First-principles data

Crystal, Symmetry, System, Theory, Remark, Result
C, Fd-3m, "Re on C's site, net spin 1 μB at charge 0 and 0 μB at charge -1", HISS, -, mass-weighted displacement ΔQ between the charge states (0/-1) 0.18 amu^½ Å; largest displacement of an atom between the charge states (0/-1) 0.01 Å
zinc blende SiGe, -, "(P_Ge–V_Si) defect complex, an ordered alloy, net spin 1 μB at charge 0 and 2 μB at charge -1", DD-r2SCAN, the spin is unsure, mass-weighted displacement ΔQ between the charge states (0/-1) 3.64 amu^½ Å; largest displacement of an atom between the charge states (0/-1) 0.23 Å
monoclinic HfO2, P21/c, "C on O's site next to La on Hf's site, on the O site with 3 Hf neighbours at a mean 2.08 Å, net spin 0 μB at charge +3 and 1 μB at charge +2", HSE06, it has rearranged away from the named sites, mass-weighted displacement ΔQ between the charge states (+3/+2) 2.70 amu^½ Å; largest displacement of an atom between the charge states (+3/+2) 0.20 Å
monoclinic ZrO2, -, "Cl_O defect, on the O site with 3 Zr neighbours at a mean 2.09 Å, net spin 1 μB at charge +2 and 0 μB at charge +1", HSE06, one charge is never the lowest (negative U), mass-weighted displacement ΔQ between the charge states (+2/+1) 3.31 amu^½ Å; largest displacement of an atom between the charge states (+2/+1) 0.36 Å
A-La2O3, -, "C_La defect, net spin 3 μB at charge +4 and 2 μB at charge +3, in a metastable form at charge +3", r2SCAN, it has rearranged away from the named sites; the same atoms are lower as another defect; the spin is unsure; one charge would lose its carrier to a band, mass-weighted displacement ΔQ between the charge states (+4/+3) 2.53 amu^½ Å; largest displacement of an atom between the charge states (+4/+3) 0.10 Å
4H-SiC, -, "(Mg_Si–Si_C) defect complex, on the quasi-cubic site of C and the quasi-cubic site of Si, net spin 1 μB at charge +3 and 2 μB at charge +2", DD-r2SCAN, it has rearranged away from the named sites; one charge is never the lowest (negative U), mass-weighted displacement ΔQ between the charge states (+3/+2) 4.56 amu^½ Å; largest displacement of an atom between the charge states (+3/+2) 0.80 Å
zinc-blende ZnSe, F-43m, "Ti on Zn's site, net spin 1 μB at charge +1 and 2 μB at charge 0", DD-r2SCAN, -, mass-weighted displacement ΔQ between the charge states (+1/0) 2.20 amu^½ Å; largest displacement of an atom between the charge states (+1/0) 0.09 Å
alpha-Al2O3, R-3c, "(C_Al–V_O) defect complex, net spin 1 μB at charge -2 and 0 μB at charge -3, in a metastable form at charge -2", HSE06, it has rearranged away from the named sites; the same atoms are lower as another defect; one charge is never the lowest (negative U), mass-weighted displacement ΔQ between the charge states (-2/-3) 8.55 amu^½ Å; largest displacement of an atom between the charge states (-2/-3) 1.21 Å
monoclinic InGaZnO4, P2/m, "(Ga_Zn–V_In) defect complex, with its cations ordered, on the In site with 6 O neighbours at a mean 2.19 Å, net spin 2 μB at charge 0 and 1 μB at charge -1", HSE06, one charge is never the lowest (negative U); the same atoms are lower as another defect, mass-weighted displacement ΔQ between the charge states (0/-1) 3.40 amu^½ Å; largest displacement of an atom between the charge states (0/-1) 0.20 Å
zinc-blende GaAs, F-43m, "Ag on Ga's site, net spin 1 μB at charge -1 and 0 μB at charge -2", HSE06, -, mass-weighted displacement ΔQ between the charge states (-1/-2) 2.10 amu^½ Å; largest displacement of an atom between the charge states (-1/-2) 0.07 Å
diamond cubic Si, Fd-3m, "Se on Si's site next to Te on Si's site, net spin 0 μB at charge +2 and 1 μB at charge +1", HSE06, -, mass-weighted displacement ΔQ between the charge states (+2/+1) 0.97 amu^½ Å; largest displacement of an atom between the charge states (+2/+1) 0.09 Å
AlN, -, "As_N defect, net spin 1 μB at charge +1 and 0 μB at charge 0", HISS, -, mass-weighted displacement ΔQ between the charge states (+1/0) 1.65 amu^½ Å; largest displacement of an atom between the charge states (+1/0) 0.25 Å
As_Al substitutional defect near the Al2O3/In0.5Ga0.5As(001) interface (cation-terminated In0.5Ga0.5As face), -, "3.2 Å into the amorphous Al2O3 from interface 1, the upper cation-terminated (001) face of In0.5Ga0.5As against Al2O3, at a site bonded to 4 O", HSE06, one site in one model; one charge is only metastable; this method missed its lab check; includes rebonding, mass-weighted displacement ΔQ between the charge states (+2/+1) 11.1 amu^½ Å
beta-Ga2O3, -, "(C_O–H_i) defect complex, on the O site with 3 Ga neighbours at a mean 1.91 Å, net spin 1 μB at charge +2 and 0 μB at charge +1, in a metastable form at charge +1", HSE06, it has rearranged away from the named sites; one charge is never the lowest (negative U), mass-weighted displacement ΔQ between the charge states (+2/+1) 3.21 amu^½ Å; largest displacement of an atom between the charge states (+2/+1) 0.57 Å
hydrogen interstitial near the heterointerface of an amorphous La2O3 film on amorphous HfO2, -, "5.3 Å into the amorphous La2O3 from interface 2, bonded to 1 La + 1 O at charge +1, bonded to 3 La at charge -1", HSE06, one site in one model; includes a wider rearrangement of the stack; this method missed its lab check; includes rebonding, mass-weighted displacement ΔQ between the charge states (+1/-1) 22.2 amu^½ Å
α-quartz SiO2, -, "(Ge_Si–Sn_Si) defect complex, net spin 1 μB at charge -1 and 0 μB at charge -2", r2SCAN, the same atoms are lower as another defect, mass-weighted displacement ΔQ between the charge states (-1/-2) 3.48 amu^½ Å; largest displacement of an atom between the charge states (-1/-2) 0.34 Å
zinc-blende CdTe, F-43m, "Au on Cd's site, net spin 1 μB at charge 0 and 0 μB at charge -1", r2SCAN, -, mass-weighted displacement ΔQ between the charge states (0/-1) 3.23 amu^½ Å; largest displacement of an atom between the charge states (0/-1) 0.07 Å
zinc-blende GaP, F-43m, "Os on Ga's site, net spin 2 μB at charge -1 and 3 μB at charge -2", r2SCAN, the spin is unsure, mass-weighted displacement ΔQ between the charge states (-1/-2) 1.76 amu^½ Å; largest displacement of an atom between the charge states (-1/-2) 0.09 Å
rutile GeO2, -, "Os_Ge defect, net spin 2 μB at charge 0 and 1 μB at charge -1", HSE06, -, mass-weighted displacement ΔQ between the charge states (0/-1) 0.79 amu^½ Å; largest displacement of an atom between the charge states (0/-1) 0.04 Å
rutile TiO2, P42/mnm, "Mg_Ti defect, net spin 0 μB at charge 0 and 1 μB at charge -1, in a metastable form at charge -1", HISS, the same atoms are lower as another defect; one charge is never the lowest (negative U); depends on the cell's size, mass-weighted displacement ΔQ between the charge states (0/-1) 1.44 amu^½ Å; largest displacement of an atom between the charge states (0/-1) 0.13 Å
ZnO, -, "As_O defect, net spin 0 μB at charge +5 and 1 μB at charge +4, in a metastable form at charge +5", DD-r2SCAN, it has rearranged away from the named sites; one charge is never the lowest (negative U); the same atoms are lower as another defect; an unsure charge correction, mass-weighted displacement ΔQ between the charge states (+5/+4) 12.23 amu^½ Å; largest displacement of an atom between the charge states (+5/+4) 1.15 Å
aluminum vacancy near the Al2O3/Al0.25Ga0.75N(0001) interface, -, "0.8 Å into the Al0.25Ga0.75N from interface 1, the Ga face, (0001), of Al0.25Ga0.75N against Al2O3, at a site bonded to 3 N + 1 O", HSE06, one site in one model; a metastable level; includes a wider rearrangement of the stack; not converged with the cell's size; a broken-symmetry spin state; this method missed its lab check; includes rebonding, mass-weighted displacement ΔQ between the charge states (+1/0) 18.7 amu^½ Å
bixbyite In2O3, Ia-3, "Ti on In's site next to a vacancy of In, on the In site with 6 O neighbours at a mean 2.18 Å and the In site with 6 O neighbours at a mean 2.19 Å, net spin 1 μB at charge +1 and 0 μB at charge 0", HSE06, one charge is never the lowest (negative U), mass-weighted displacement ΔQ between the charge states (+1/0) 3.47 amu^½ Å; largest displacement of an atom between the charge states (+1/0) 0.14 Å
cubic CaF2, Fm-3m, "V_F defect, net spin 1 μB at charge 0 and 0 μB at charge -1", DD-r2SCAN, -, mass-weighted displacement ΔQ between the charge states (0/-1) 2.13 amu^½ Å; largest displacement of an atom between the charge states (0/-1) 0.13 Å